Simulation summary

## clean RuAl(110) surface, ordered monolayer of the carboxylic acid C19H38O2 (R-COOH → RCOO* + ½ H2, R = octadecyl), molecules packed at 5.32 per nm², 2 to a cell
rev-vdW-DF2 results
remark: this kind of calculation missed its lab check; r2SCAN+rVV10's magnetism here may be an artefact
SAM thickness (uncoated surface's top atom to molecules' top atom, H atoms excluded): 23.2 Å

## gas-phase dissociative ionization e⁻ + As(NHMe)3 → As(NHMe)2⁺ + NHMe + 2 e⁻
CCSD(T)//ωB97X-D3(BJ) results
remark: not checked against measurements
thermodynamic energy threshold E_thr at 0 K: 8.68 eV

## a single Bi adatom on bare AlN(10-10)
rev-vdW-DF2 results
remark: the same calculation in r2SCAN+rVV10 missed its lab check on barriers; assumes that the spin changes freely along the path
ΔE_hop, easy direction: 0.487 eV
surface migration energy by the hopping mechanism, second easiest direction: 1.414 eV

## amorphous In-Ga-O with In:Ga = 3:1, O atom (neighbours Ga at 1.85 Å (which has 4 O), Ga at 1.88 Å (5 O), In at 2.30 Å (6 O), In at 2.44 Å (6 O)), quenched sample no. 8, free of defects, convolved with a 1 eV broadening function, energies calibrated on the observed peak of ZnO
r2SCAN with half a core hole results
remark: not checked against measurements; a learned potential made the glass
O K-edge σ_abs at peak 1 of 4: 1.13 Mb
σ_abs at O K-edge peak 2 of 4: 0.87 Mb
absolute height of the 3rd of 4 oxygen K-edge absorption peaks: 1.08 Mb
peak absorption cross section σ_peak at the oxygen K edge (4th peak out of 4): 0.49 Mb